Computed values

| crystal | symmetry | case | theory | remark | result |
|---|---|---|---|---|---|
| Cs2H6GeO6 | R-3 | - | r²SCAN | without LO-TO splitting | ω_max(Γ) 3733 cm-1 |
| Bi4SOSe2Cl4 | Cm | uniaxial strain ε = +1.5% along [001] | rVV10 | - | mean atomic volume 27.4 Å³/atom |
| CaSr3S4 | P4/mmm | - | HSE | - | calculated Eg 3.44 eV |
| fcc Ag | - | uniaxial strain ε = +1% along [110] | MEAM (force field) | - | ΔE vs. the undeformed cell 0.455 meV per atom; uniaxial stress (+ tensile, − compressive) 0.839 GPa |
| ZnGaAlSeS2Te | P1 | - | HSE | - | calculated minimum vertical band gap 2.491 eV |
| CaN6 | P21/m | - | GGA-PBEsol | - | me* 1.33 mₑ |
| Al2Ag3Ca | Cmmm | - | optB88-vdW | - | E_f -0.32 eV atom⁻¹ |
| TaNa3Se4 | I-42m | - | WC | doubtful: it includes the strain energy of another functional's geometry | E_f -0.90 eV atom⁻¹ |